Computed values

With Boltzmann equation in r²SCAN+U, we obtain for Pb₃Mg₂GeV₂O₁₂ in I4₁/acd (temperature: 300) a mean lattice thermal conductivity at 300 K by the Boltzmann equation in r2SCAN+U of 1.04 W/(m K), a lattice thermal conductivity in its worst direction at 300 K by the Boltzmann equation in r2SCAN+U of 1.02 W/(m K), a ratio of the best direction's lattice thermal conductivity to the worst's at 300 K by the Boltzmann equation in r2SCAN+U of 1.02, a mean width of the phonons, as a share of their frequency, in r2SCAN+U at 300 K of 5.3 % and a share of the lattice thermal conductivity that is tunnelling between modes in r2SCAN+U at 300 K of 61 %.